Computed values

1. Si(001) with an overlayer of Al₂O₃, O atom (bonded to 2 Al at 1.72 to 1.76 Å with an angle of 139°; 3.2 Å from the defect's centre; 1.9 Å into the amorphous Al2O3 from the interface) at a Si dangling bond (backed by three Si) with P in place of the Si (charge 0; 0.7 Å into the Si from the interface) in a stack: r²SCAN ΔSCF on HSE06 geometries (remark: atoms' shifts narrowly missed their lab check; one small model of the interface) O 1s BE shift vs. the same atom without the defect -0.21 eV
2. amorphous oxide of In and Ga in the atomic ratio 1:5, O atom (neighbours Ga at 1.87 Å (which has 4 O), Ga at 1.88 Å (5 O), Ga at 1.91 Å (5 O)), defect-free, quenched sample 7: HSE06 ΔSCF on r²SCAN geometries (remark: not checked against measurements; a learned potential made the glass) O 1s chemical shift in binding energy, referenced to the average of all O sites in the defect-free film 0.65 eV